{"formula": "rutile-type ZnF2", "case": "V_F", "xc": "HSE06 hybrid DFT", "(−/+) CTL above the VBM [eV]": 4.94, "(−/+) CTL below the CBM [eV]": 1.21}
{"formula": "orthorhombic NdPdSn", "sg": "No. 62", "xc": "r2SCAN meta-GGA", "N(EF) including spin-orbit coupling [per eV per atom]": 0.62}
{"formula": "triclinic C14H12CdN8S2", "sg": "No. 2", "case": "(011) facet, S (out of CS) termination above C (out of CH), N (out of HN), Cd, HN, CH, H, CS and H, from the bulk band edges", "xc": "r2SCAN+rVV10", "EA [eV]": 4.54}
{"formula": "alpha-Co2Si", "case": "dilute solid solution of antimony", "xc": "r2SCAN meta-GGA", "remark": "it replaces Si; with a chemical potential of -0.96 eV for the replaced atom", "ΔH_sol (elemental solute reference) [eV]": 1.40}